First-principles data

Co₅Gd₂Mn₁₂ (space group R-3m) was studied in PBE+U, where its cell volume per atom equals 13.3 A^3/atom. Within PET-OMAD-S (machine-learned potential), C₂Ge₂HfSi₃ (space group P3m1) (at 12 GPa) is found to have a cell volume per atom of 13.6 A^3/atom.